a (001)-oriented cubic BaIr$_{2}$ surface (P4$_{3}$32, no. 212) (10.0 Å thin film) was studied in DFT-LDA, where its density of states within about 0.2 eV of the Fermi level equals 0.695 states/eV per atom.